We ran PET-OMAD-S+D3(BJ) (machine-learned potential) on tetragonal AgAlCl₄ in I4̄ (remark: doubtful: it relaxed to a cell whose proportions differ from the given one's by over 8%) and found that its elastic tensor component C44 is 6.45 GPa, its VRH Poisson's ratio is 0.357, its longitudinal sound speed in the polycrystalline material is 2.528 km/s, its vt (polycrystal) is 1.192 km/s and its θD from the mean sound velocity is 136.6 K.